First-principles data

Zr2S3Se (Fmm2), at 12 GPa
functional: DFT (LDA)
near-Fermi-level density of states (DOS, window half-width ≈ 0.2 eV): 0.431 states/eV per atom

tetragonal FeMnSe2 (P-4m2), [001] axis strained uniaxially by +1.5%
functional: HSE06+D3(BJ)
near-Fermi-level density of states (DOS, window half-width ≈ 0.2 eV): 0.230 states/eV per atom
near-E_F spin polarization: 86.89 %
largest local magnetic moment (spin contribution): 3.971 μB

monoclinic Al5Ni3Pt2 (C2/m), ε_biax = +3% in the (001) plane
functional: DFT (LDA)
near-Fermi-level density of states (DOS, window half-width ≈ 0.2 eV): 0.388 states/eV per atom

Ru2Co5Ni (I4/mmm)
functional: BEEF-vdW
near-Fermi-level density of states (DOS, window half-width ≈ 0.2 eV): 1.418 states/eV per atom
near-E_F spin polarization: -24.16 %
largest local magnetic moment (spin contribution): 1.647 μB

tetragonal InPt3 (I4/mmm)
functional: rev-vdW-DF2
near-Fermi-level density of states (DOS, window half-width ≈ 0.2 eV): 0.939 states/eV per atom
average Fermi velocity: 3.222 10⁵ m/s
modulus of rigidity (Hill average): 51.55 GPa
VRH-averaged elastic modulus E: 142.6 GPa
elastic constant C11: 253.0 GPa
elastic constant C12: 166.2 GPa

orthorhombic La2Ni3 (Cmce), uniaxial [001] strain of +2%, laterally clamped
functional: DFT-PBEsol
near-Fermi-level density of states (DOS, window half-width ≈ 0.2 eV): 0.852 states/eV per atom
strain energy per atom: 2.272 meV atom⁻¹
stress along the uniaxial loading direction (positive for tension): 2.135 GPa

tetragonal Ba2Bi5Sn (I4mm)
functional: DFT-r2SCAN
near-Fermi-level density of states (DOS, window half-width ≈ 0.2 eV): 0.430 states/eV per atom
modulus of rigidity (Hill average): 14.27 GPa
VRH-averaged elastic modulus E: 37.68 GPa
elastic constant C11: 62.24 GPa
elastic constant C12: 26.32 GPa
elastic constant C13: 25.49 GPa

Y2BiS2 (I4/mmm)
functional: revTPSS
near-Fermi-level density of states (DOS, window half-width ≈ 0.2 eV): 0.430 states/eV per atom